According to r2SCAN, TiPr$_2$O$_5$(001) (space group Pnma, #62) (O-terminated, with Pr beneath) has a perpendicular relaxation of the outermost oxygen atoms away from the slab's central plane of 0.00 angstrom.
At the r2SCAN+U level, MnBaB$_2$O$_5$(001) (space group P2$_1$/c, #14) (Mn-terminated, with O beneath) shows a perpendicular relaxation of the outermost manganese atoms away from the slab's central plane of -0.39 angstrom.
At the r2SCAN level, the (0001) surface of La2TeF4 (space group R-3m) (ending in F over F and La) shows a perpendicular relaxation of the outermost fluorine atoms away from the slab's central plane of -0.09 angstrom.
According to r2SCAN+U, Cr$_3$NaO$_8$(112) (space group C2/m, #12) (O-terminated, with O beneath) has a perpendicular relaxation of the outermost oxygen atoms away from the slab's central plane of 0.03 angstrom.
According to r2SCAN, Sc$_6$SiS$_5$(10-1) (space group C2/m, #12) (Sc$_6$SiS$_5$-terminated, with Sc$_6$SiS$_5$ beneath) has a perpendicular relaxation of the outermost sulfur atoms away from the slab's central plane of 0.08 angstrom and a perpendicular relaxation of the outermost silicon atoms away from the slab's central plane of 0.25 angstrom.
At the r2SCAN level, RhNi$_3$Mg$_2$(10-11) (space group R-3m, #166) (terminated by half a plane of Ni, with Mg beneath) shows a perpendicular relaxation of the outermost nickel atoms away from the slab's central plane of -0.07 angstrom.
At the r2SCAN level, ordered Cs$_{0.75}$Na$_{0.25}$Pb(010) (space group Cmcm, #63) (Cs-terminated, with 2 Pb beneath) shows a perpendicular relaxation of the outermost cesium atoms away from the slab's central plane of -0.23 angstrom.
At the r2SCAN level, ZnMgSeS(11-20) (space group R3m, #160) (ZnMgSeS-terminated, with ZnMgSeS beneath) shows a perpendicular relaxation of the outermost magnesium atoms away from the slab's central plane of -0.37 angstrom, a perpendicular relaxation of the outermost zinc atoms away from the slab's central plane of -0.46 angstrom, a perpendicular relaxation of the outermost selenium atoms away from the slab's central plane of 0.16 angstrom and a perpendicular relaxation of the outermost sulfur atoms away from the slab's central plane of 0.08 angstrom.
According to r2SCAN, MoTi$_5$C$_6$(10-1) (space group C2/m, #12) (MoTi5C6-terminated, with MoTi5C6 beneath) has a perpendicular relaxation of the outermost carbon atoms away from the slab's central plane of 0.02 angstrom, a perpendicular relaxation of the outermost titanium atoms away from the slab's central plane of -0.09 angstrom and a perpendicular relaxation of the outermost molybdenum atoms away from the slab's central plane of -0.18 angstrom.
At the r2SCAN level, AuYb(210) (space group Pnma, #62) (Au-terminated, with Yb beneath) shows a perpendicular relaxation of the outermost gold atoms away from the slab's central plane of -0.12 angstrom.
At the r2SCAN+rVV10 level, ordered Cd$_{0.75}$Zn$_{0.25}$Te(102) (space group I-42m, #121) (Te-terminated, with Cd$_3$ZnTe$_2$ beneath) shows a perpendicular relaxation of the outermost tellurium atoms away from the slab's central plane of 0.22 angstrom.
According to r2SCAN+rVV10, the (010) surface of BaYCuSe3 (space group Cmcm) (ending in Ba over 2 Se) has a perpendicular relaxation of the outermost barium atoms away from the slab's central plane of -0.56 angstrom.
According to r2SCAN+rVV10, BiY$_2$Sb(10-14) (space group R-3m, #166) (BiY2Sb-terminated, with BiY2Sb beneath) has a perpendicular relaxation of the outermost yttrium atoms away from the slab's central plane of -0.12 angstrom, a perpendicular relaxation of the outermost antimony atoms away from the slab's central plane of 0.09 angstrom and a perpendicular relaxation of the outermost bismuth atoms away from the slab's central plane of 0.16 angstrom.
According to r2SCAN, NbTa$_2$O$_7$F(100) (space group Cmmm, #65) (terminated by 2 O, with Ta$_2$NbO$_3$F beneath) has a perpendicular relaxation of the outermost oxygen atoms away from the slab's central plane of -0.03 angstrom.
At the r2SCAN+rVV10 level, the (21-30) surface of wurtzite MgTe (space group P63mc) (ending in MgTe over MgTe) shows a perpendicular relaxation of the outermost magnesium atoms away from the slab's central plane of -0.62 angstrom and a perpendicular relaxation of the outermost tellurium atoms away from the slab's central plane of 0.18 angstrom.
At the r2SCAN level, Mg$_4$P$_6$ON$_{12}$(100) (space group I-43m, #217) (terminated by half a plane of P, with Mg$_2$N$_4$ beneath) shows a perpendicular relaxation of the outermost phosphorus atoms away from the slab's central plane of 0.18 angstrom.